formula, system, theory, remark, result
Mo(CO)6 adsorbate on a bare m-HfO2(-111) slab, "coverage 0.76 per nm², intact", RPA@PBEsol//r2SCAN+rVV10, not checked against measurements, "adsorption energy, defined as E(adsorbate/surface) − E(surface) − E(free adsorbate) -1.03 eV"
"HfF4 adsorbed on Ru(0001), with a full layer of H in fcc hollows", "coverage 0.99 per nm², intact", rev-vdW-DF2, not checked against measurements, "adsorption energy, defined as E(adsorbate/surface) − E(surface) − E(free adsorbate) -0.28 eV"
HCN/C54-TiSi2(111) (Si-terminated), -, RPBE//rev-vdW-DF2, the same calculation in rev-vdW-DF2 missed its lab check, "energy of adsorption (negative = exothermic) -0.76 eV; energy of formation from CH4(g), NH3(g) and H2(g) 2.44 eV"
HCHO/Cu(111) adsorption system, -, RPBE//rev-vdW-DF2, the same calculation in rev-vdW-DF2 missed its lab check, "energy of adsorption (negative = exothermic) 0.42 eV; energy of formation from CH4(g), H2O(g) and H2(g) 2.79 eV"
PF3 adsorbed on the hydroxylated α-Al2O3 (0001) surface (15.3 bridging OH nm⁻²), "coverage 0.73 per nm², intact", r2SCAN+rVV10, not checked against measurements, "adsorption energy, defined as E(adsorbate/surface) − E(surface) − E(free adsorbate) -0.50 eV"
"MeOH adsorbed on bare Si(100), with buckled dimers (p(2×2))", "coverage 0.85 per nm², intact", r2SCAN+rVV10, this method missed its lab check, "adsorption energy, defined as E(adsorbate/surface) − E(surface) − E(free adsorbate) -1.21 eV"
"HfCl4 adsorbed on fluorinated wurtzite ZnO(10-10), with 11.9 F per nm²", "coverage 0.75 per nm², intact", rev-vdW-DF2//r2SCAN+rVV10, "not checked against measurements; the surface is metastable, as it has a lower form; at best metastable, as a reacted form is lower in r2SCAN+rVV10; a bond of the surface opens", "adsorption energy, defined as E(adsorbate/surface) − E(surface) − E(free adsorbate) -1.54 eV"
CH3CH2CH3 adsorbed on Si-terminated NiSi2(111), -, optB88-vdW//rev-vdW-DF2, the same calculation in rev-vdW-DF2 missed its lab check, energy of adsorption (negative = exothermic) -0.37 eV; E_form using CH4 gas and H2 gas as references 0.97 eV
CO on hydroxylated β-Ga2O3(010) with 5.8 μ1-OH and 5.8 bridging OH per nm², "coverage 0.73 per nm², intact", ωB97M-V//r2SCAN+rVV10, not checked against measurements, "adsorption energy, defined as E(adsorbate/surface) − E(surface) − E(free adsorbate) -0.26 eV"
SiMe3(NHSiMe3) adsorbed on amorphous SiO2 with 2.1 OSiMe3 and 2.1 OH per nm², "coverage 0.69 per nm², intact", r2SCAN+rVV10, "not checked against measurements; one small patch, and a learned potential made the glass; the surface is metastable, as it has a lower form", "adsorption energy, defined as E(adsorbate/surface) − E(surface) − E(free adsorbate) -0.76 eV"
adsorbed Cl atom on the bare (110) surface of In0.5Ga0.5As, coverage 0.69 per nm², r2SCAN+rVV10, this method missed its lab check; the alloy is an ordered stand-in, "adsorption energy, defined as E(adsorbate/surface) − E(surface) − E(free adsorbate) -2.69 eV; E_ads (vs. ½ Cl2) -1.38 eV"
adsorbed F atom on the bare (110) surface of RuO2, coverage 0.85 per nm², r2SCAN+rVV10, this method missed its lab check; the slab's magnetism is unchecked; the slab's magnetism is probably much exaggerated, "adsorption energy, defined as E(adsorbate/surface) − E(surface) − E(free adsorbate) -4.04 eV; E_ads (vs. ½ F2) -3.18 eV"
"CH4 on θ = 0.5 ML O (threefold hollows, 2×1) on W(110)", "coverage 0.88 per nm², intact", r2SCAN+rVV10, not checked against measurements, "adsorption energy, defined as E(adsorbate/surface) − E(surface) − E(free adsorbate) -0.20 eV"
"AlCl3 adsorbed on TiN(111), with a full layer of O in the places of the next N, and H on one O in three", "coverage 1.08 per nm², intact", rev-vdW-DF2, "not checked against measurements; an idealized termination; counts from the monomer, though the vapour can be largely dimers", "adsorption energy, defined as E(adsorbate/surface) − E(surface) − E(free adsorbate) -2.32 eV"
atomic N adsorbed on bare RuAl(110), coverage 1.00 per nm², vdW-DF2, the same calculation in r2SCAN+rVV10 missed its lab check, "adsorption energy, defined as E(adsorbate/surface) − E(surface) − E(free adsorbate) -5.60 eV; E_ads (vs. ½ N2) -0.48 eV"
Ni(EtCp)2 adsorbed on Ni/Si-terminated NiSi(111) precovered with 2.6 Si per nm², 1.54 nm² cell, optB88-vdW//rev-vdW-DF2, the same calculation in rev-vdW-DF2 missed its lab check on clean surfaces, energy of adsorption (negative = exothermic) -1.92 eV; adsorption energy relative to that on the clean surface (positive = destabilized) 0.29 eV
TiCl4 on Si-terminated TiSi(210) (b < c < a setting), -, optB88-vdW//rev-vdW-DF2, the same calculation in rev-vdW-DF2 missed its lab check, "energy of adsorption (negative = exothermic) -2.43 eV; formation energy relative to Ti(s), HCl(g) and H2(g) -7.49 eV"
SiO/Ir(111) adsorption system, -, RPBE//rev-vdW-DF2, the same calculation in rev-vdW-DF2 missed its lab check, "energy of adsorption (negative = exothermic) -2.55 eV; energy of formation from H2O(g), SiH4(g) and H2(g) -1.19 eV"
cyclo[CH2CH2CH2CH2CH2CH2](ads) on Rh(211), -, RPBE//rev-vdW-DF2, the same calculation in rev-vdW-DF2 missed its lab check, energy of adsorption (negative = exothermic) 0.36 eV; E_form using CH4 gas and H2 gas as references 5.07 eV
SiH2I2 on hydroxylated anatase TiO2(001) with 4.7 terminal OH per nm², "coverage 0.78 per nm², intact", ωB97M-V//r2SCAN+rVV10, "not checked against measurements; the real surface's reconstruction is left out; at best metastable, as a reacted form is lower in r2SCAN+rVV10", "adsorption energy, defined as E(adsorbate/surface) − E(surface) − E(free adsorbate) -0.62 eV"
PH3 adsorption complex on an isolated two-dimensional WSe2 single layer, "coverage 0.66 per nm², intact", ωB97M-V//r2SCAN+rVV10, not checked against measurements, "adsorption energy, defined as E(adsorbate/surface) − E(surface) − E(free adsorbate) -0.22 eV"
"SiH2Cl2 adsorbed on bare θ-TaN(0001), ending in Ta", "coverage 1.12 per nm², intact", r2SCAN+rVV10, "this method missed its lab check; the surface is metastable, as it has a lower form; at best metastable, as a reacted form is lower in r2SCAN+rVV10", "adsorption energy, defined as E(adsorbate/surface) − E(surface) − E(free adsorbate) -3.43 eV"
SiBr3CH3 on Si-terminated Mo3Si(110), -, optB88-vdW//rev-vdW-DF2, "the same calculation in rev-vdW-DF2 missed its lab check; an adsorbed state has a lower form, perhaps behind a barrier", "energy of adsorption (negative = exothermic) -0.72 eV; reaction energy of formation from gaseous CH4, SiH4, HBr and H2 -3.04 eV"
"atomic H adsorbed on AlN(0001), with OH on three in four of the top Al atoms and H2O on the rest", coverage 1.00 per nm², r2SCAN+rVV10, "not checked against measurements; the program warned about an electronic state; a self-trapped state could be lower; the gap nearly closes, so it's sensitive to the cell and method; the slab has an unscreened polarization field; the surface is metastable, as it has a lower form; a bond of the surface opens", "adsorption energy, defined as E(adsorbate/surface) − E(surface) − E(free adsorbate) -0.52 eV; E_ads (vs. ½ H2) 1.81 eV"